Simulation summary

Formula  System  Method  Remark  Lattice constant along the armchair axis [Å]  Lattice constant along the zigzag axis [Å]  Thickness between its outer atomic planes [Å]  Polar displacement of the metals along the armchair axis [Å]  In-plane 2D polarization [pC/m]  Effective charge of a metal atom over its polar displacement [e]
SnS-type SnTe monolayer  relaxed from a polar initial structure  r2SCAN meta-GGA  not checked against measurements  4.689  4.505  3.00  0.289  269  6.1